Calculated properties

* MgSc₂O₄ [#227]: r2SCAN meta-GGA (remark: without LO-TO splitting) highest zone-center phonon frequency 629 cm-1